Crystal	Symmetry	Functional	Remark	Result
ordered CuAlSe0.5S1.5	C2	DFT-PBEsol	-	ε(0) 9.2
AlGaTe3	Cc	DFT-PBEsol	doubtful	ε(0) 13.2
Ni2AuCu3	P4/mmm	DFT-HSE06	-	formation energy 0.10 eV per atom
ordered Sn0.25Si0.75	R3m	DFT-r2SCAN	-	unit-cell parameter a 4.044 Å; lattice constant c 19.91 Å; volumetric mass density 3.587 g/cc; mean nearest-neighbor separation 2.415 Å; shortest Si–neighbor distance in the first coordination shell 2.344 Å; longest Si bond length in the first coordination shell 2.602 Å